First-principles data

- Cd3ZnS2Te2 [Pmm2, No. 25]: OFR2 hole mass (harmonic mean over directions) 0.234 m_e
- Be3Mg5S6Se2 [P3m1, No. 156]: MACE-MPA-0 (machine-learned potential) elastic constant C44 12.52 GPa, Poisson's ratio (Hill average) 0.351, longitudinal speed of sound in a polycrystal 5.928 km/s, transverse speed of sound in a polycrystal 2.842 km/s, elastic Debye temperature 346.4 K
- Al3P2As [P3m1, No. 156], uniaxial strain ∥ [1-100]: -0.75%: r2SCAN meta-GGA lowest optical phonon at the zone centre (negative if imaginary) 83.46 cm⁻¹, mean lattice thermal conductivity at 300 K 58.95 W/(m K), lattice thermal conductivity across the c axis at 300 K 67.80 W/(m K), lattice thermal conductivity along the c axis at 300 K 41.25 W/(m K), mean lattice thermal conductivity at 300 K with a single isotope of each element 58.95 W/(m K)
- Y2Sc3In2N7 [R3m]: DD-PBE0 computed band gap 1.43 eV
- BaEu4Na [P4/mmm, No. 123]: GGA-PBEsol density of states within about 0.2 eV of the Fermi level 1.735 states/eV per atom, spin polarisation near the Fermi level 41.82 %, shear modulus (Hill average) 8.23 GPa, Young's modulus (Hill average) 20.37 GPa, elastic constant C11 26.94 GPa, elastic constant C12 1.80 GPa
- ScAl3N4 [Amm2]: GGA-PBEsol volume 11.4 Å³ per atom
- ErInCu4 [F-43m], on the lattice of ErAuCu4: GGA-PBEsol computed band gap 0.00 eV
- RhIrCu4 [P4/mmm]: r2SCAN meta-GGA resistivity times mean free path, ρλ (along c) 16.27 10⁻¹⁶ Ω m²
- CrNb [Pm-3m, No. 221], cell parameters taken from TiNb: GGA-PBEsol density of states within about 0.2 eV of the Fermi level 1.182 states/eV per atom, mean Fermi velocity 4.270 10⁵ m/s, largest spin moment on one atom 0.000 μB
- LaNiAgGa [R3m]: rev-vdW-DF2 computed band gap 0.00 eV
- Ti3ZnN [P63/mmc, No. 194]: r2SCAN meta-GGA volume 13.6 Å³ per atom
- MgZnO2 [R-3m]: GGA-PBEsol lowest optical phonon at the zone centre (negative if imaginary) 164.4 cm⁻¹, mean lattice thermal conductivity at 300 K 10.83 W/(m K), lattice thermal conductivity across the c axis at 300 K 11.60 W/(m K), lattice thermal conductivity along the c axis at 300 K 9.276 W/(m K), mean lattice thermal conductivity at 300 K with a single isotope of each element 11.11 W/(m K)
- La2Zn2AsSbO2 [P4mm]: HSE06 hybrid DFT computed band gap 0.86 eV
- magnesium nitride [P63/mmc, No. 194]: HSE06 hybrid DFT computed smallest direct gap 2.519 eV [experiment: Mg3N2 (anti-bixbyite, Ia-3): band gap = 2.8 eV]
- SrPtP [P63/mmc, No. 194]: GGA-PBEsol elastic constant C33 114.8 GPa, elastic constant C44 35.53 GPa, Drude plasma energy (mean over directions) 4.990 eV, Drude plasma energy (in the basal plane) 6.040 eV, Drude plasma energy (along c) 1.323 eV, resistivity times mean free path, ρλ (mean over directions) 14.72 10⁻¹⁶ Ω m²
- CdInGaSe2Te2 [C2, No. 5]: GGA-PBEsol hole mass (harmonic mean over directions) 0.197 m_e, shear modulus (Hill average) 15.73 GPa, Young's modulus (Hill average) 40.24 GPa, highest zone-centre vibration of the computed cell 235.2 cm⁻¹, energy of mixing from CdGa2Se2Te2 and CdIn2Se2Te2 in the C2 structure 1.041 meV/atom, Poisson's ratio (Hill average) 0.279